Simulation summary

DFT-PBEsol gives GeO$_2$ [I4$_1$/amd] a hole conductivity effective mass (directional harmonic mean) of 2.303 m0.

optB88-vdW predicts that MgIn2HfO6 [R-3] has a hole conductivity effective mass (directional harmonic mean) of 1.669 m0.

mBEEF gives LaO$_6$Sc$_2$Y [P4/mmm] a hole conductivity effective mass (directional harmonic mean) of 0.748 m0.

In the lab, ScAlO3 (perovskite, Pnma) shows a shear modulus of 140 GPa (isotropic aggregate value) and a longitudinal speed of sound of 10.08 km/s (isotropic aggregate). GAM gives ScAlO3 [P21/m] a hole conductivity effective mass (directional harmonic mean) of 2.203 m0, a G$_H$ of 74.03 GPa, an aggregate Young's modulus Y (VRH) of 189.1 GPa, a Poisson's ratio ν$_H$ in the Hill approximation of 0.277 and a longitudinal wave velocity of the polycrystalline aggregate of 8.581 km s⁻¹.

mBJ predicts that O$_8$Sr$_3$Ta$_2$ [R$\bar{3}$m] (remark: doubtful) has a hole conductivity effective mass (directional harmonic mean) of 2.795 m0.

DFT-PBEsol gives MoS$_3$ [P6$_3$] (remark: doubtful: the gap is so narrow that the bands may be inverted) a hole conductivity effective mass (directional harmonic mean) of 0.532 m0.

DFT-r2SCAN gives BaZnO2 [P3121] (+2% uniaxial strain along [0001]) a hole conductivity effective mass (directional harmonic mean) of 1.917 m0 and an applied uniaxial stress (σ > 0 for tension) of 1.722 GPa.

r²SCAN+D3(BJ) gives CCuN [P6mm] (keeping the AuCN lattice) a hole conductivity effective mass (directional harmonic mean) of 2.444 m0 and a median ħω of optical transitions of 4.846 eV.